Simulation summary

At the r2SCAN+SOC level, SnAg$_{2}$Cl$_{6}$ (R$\bar{3}$) shows a valence-band spin splitting Δ$_{v}$ of 0.00 meV, a valence-band linear Rashba/Dresselhaus spin-splitting coefficient of 0.00 eV Å, a CB spin splitting of 0.00 meV and a conduction band spin splitting parameter α$_{c}$ of 0.00 eV Å.
According to r2SCAN+SOC, ZrMgO$_{3}$ (R$\bar{3}$) has a valence-band spin splitting Δ$_{v}$ of 0.00 meV, a valence-band linear Rashba/Dresselhaus spin-splitting coefficient of 0.00 eV Å, a CB spin splitting of 0.00 meV and a conduction band spin splitting parameter α$_{c}$ of 0.00 eV Å.
At the r2SCAN+SOC level, BiAlCl6 (P21/c) shows a valence-band spin splitting Δ$_{v}$ of 0.00 meV, a valence-band linear Rashba/Dresselhaus spin-splitting coefficient of 0.00 eV Å, a CB spin splitting of 0.00 meV and a conduction band spin splitting parameter α$_{c}$ of 0.00 eV Å.
According to r2SCAN+SOC, α-Na$_{3}$SbS$_{4}$ has a valence-band spin splitting Δ$_{v}$ of 0.00 meV and a CB spin splitting of 0.00 meV.
At the r2SCAN+SOC level, Na$_{2}$ZnPO$_{5}$H (P2$_{1}$/c) shows a valence-band spin splitting Δ$_{v}$ of 0.00 meV, a valence-band linear Rashba/Dresselhaus spin-splitting coefficient of 0.00 eV Å, a CB spin splitting of 0.00 meV and a conduction band spin splitting parameter α$_{c}$ of 0.00 eV Å.
At the r2SCAN+SOC level, C7H8N2O2 (Cc) shows a valence-band spin splitting Δ$_{v}$ of 1 meV and a CB spin splitting of 0.00 meV.
According to r2SCAN+SOC, Hg2GeO4 (Fddd) has a valence-band spin splitting Δ$_{v}$ of 0.00 meV, a valence-band linear Rashba/Dresselhaus spin-splitting coefficient of 0.00 eV Å, a CB spin splitting of 0.00 meV and a conduction band spin splitting parameter α$_{c}$ of 0.00 eV Å.
According to r2SCAN+SOC, Bi$_{4}$Cu$_{3}$La$_{3}$ (I$\bar{4}$3d) has a valence-band spin splitting Δ$_{v}$ of 2 meV and a CB spin splitting of 5 meV.
At the r2SCAN+SOC level, ScAg$_{5}$F$_{8}$ (I$\bar{4}$) shows a valence-band spin splitting Δ$_{v}$ of 2 meV and a CB spin splitting of 0.00 meV.
According to r2SCAN+SOC, Ga2O(PO4) (P-1) has a valence-band spin splitting Δ$_{v}$ of 0.00 meV, a valence-band linear Rashba/Dresselhaus spin-splitting coefficient of 0.00 eV Å, a CB spin splitting of 0.00 meV and a conduction band spin splitting parameter α$_{c}$ of 0.00 eV Å.
At the r2SCAN+SOC level, CsCaPS4 (P21/m) shows a valence-band spin splitting Δ$_{v}$ of 0.00 meV, a valence-band linear Rashba/Dresselhaus spin-splitting coefficient of 0.00 eV Å, a CB spin splitting of 0.00 meV and a conduction band spin splitting parameter α$_{c}$ of 0.00 eV Å.
At the r2SCAN+SOC level, C$_{10}$H$_{13}$ClN$_{6}$O$_{3}$ (P$\bar{1}$) shows a valence-band spin splitting Δ$_{v}$ of 0.00 meV, a valence-band linear Rashba/Dresselhaus spin-splitting coefficient of 0.00 eV Å, a CB spin splitting of 0.00 meV and a conduction band spin splitting parameter α$_{c}$ of 0.00 eV Å.
According to r2SCAN+SOC, NbO(PO4) (P4/n) has a valence-band spin splitting Δ$_{v}$ of 0.00 meV, a valence-band linear Rashba/Dresselhaus spin-splitting coefficient of 0.00 eV Å, a CB spin splitting of 0.00 meV and a conduction band spin splitting parameter α$_{c}$ of 0.00 eV Å.
According to r2SCAN+SOC, Ba$_{2}$H$_{3}$F (Pmc2$_{1}$) has a valence-band spin splitting Δ$_{v}$ of 25 meV, a valence-band linear Rashba/Dresselhaus spin-splitting coefficient of 0.10 eV Å and a CB spin splitting of 0.00 meV.
According to r2SCAN+SOC, KIO2Cl2 (Cmcm) has a valence-band spin splitting Δ$_{v}$ of 0.00 meV, a valence-band linear Rashba/Dresselhaus spin-splitting coefficient of 0.00 eV Å, a CB spin splitting of 0.00 meV and a conduction band spin splitting parameter α$_{c}$ of 0.00 eV Å.
According to r2SCAN+SOC, MgLiNa$_{2}$H$_{5}$ (Cmc2$_{1}$) has a valence-band spin splitting Δ$_{v}$ of 0.00 meV and a CB spin splitting of 0.00 meV.
According to r2SCAN+SOC, SrAu2Se2 (I41/amd) has a valence-band spin splitting Δ$_{v}$ of 0.00 meV, a valence-band linear Rashba/Dresselhaus spin-splitting coefficient of 0.00 eV Å, a CB spin splitting of 0.00 meV and a conduction band spin splitting parameter α$_{c}$ of 0.00 eV Å.
According to r2SCAN+SOC, rhombohedral USrO$_{4}$ has a valence-band spin splitting Δ$_{v}$ of 0.00 meV, a valence-band linear Rashba/Dresselhaus spin-splitting coefficient of 0.00 eV Å, a CB spin splitting of 0.00 meV and a conduction band spin splitting parameter α$_{c}$ of 0.00 eV Å.
According to r2SCAN+SOC, NpScSrO$_{6}$ (P$\bar{3}$1c) has a valence-band spin splitting Δ$_{v}$ of 0.00 meV, a valence-band linear Rashba/Dresselhaus spin-splitting coefficient of 0.00 eV Å, a CB spin splitting of 0.00 meV and a conduction band spin splitting parameter α$_{c}$ of 0.00 eV Å.
According to r2SCAN+SOC, Li$_{5}$SbSe$_{4}$ (Immm) has a valence-band spin splitting Δ$_{v}$ of 0.00 meV, a valence-band linear Rashba/Dresselhaus spin-splitting coefficient of 0.00 eV Å, a CB spin splitting of 0.00 meV and a conduction band spin splitting parameter α$_{c}$ of 0.00 eV Å.
At the r2SCAN+SOC level, Cu$_{5}$LiBr$_{6}$ (P3m1) shows a valence-band spin splitting Δ$_{v}$ of 0.00 meV and a CB spin splitting of 0.00 meV.
At the r2SCAN+SOC level, Cs5P2I (I4/mcm) shows a valence-band spin splitting Δ$_{v}$ of 0.00 meV, a valence-band linear Rashba/Dresselhaus spin-splitting coefficient of 0.00 eV Å, a CB spin splitting of 0.00 meV and a conduction band spin splitting parameter α$_{c}$ of 0.00 eV Å.
At the r2SCAN+SOC level, SiO2 (C2/c) shows a valence-band spin splitting Δ$_{v}$ of 0.00 meV, a valence-band linear Rashba/Dresselhaus spin-splitting coefficient of 0.00 eV Å, a CB spin splitting of 0.00 meV and a conduction band spin splitting parameter α$_{c}$ of 0.00 eV Å.
According to r2SCAN+SOC, HfCdRbF$_{7}$ (Cmcm) has a valence-band spin splitting Δ$_{v}$ of 0.00 meV, a valence-band linear Rashba/Dresselhaus spin-splitting coefficient of 0.00 eV Å, a CB spin splitting of 0.00 meV and a conduction band spin splitting parameter α$_{c}$ of 0.00 eV Å.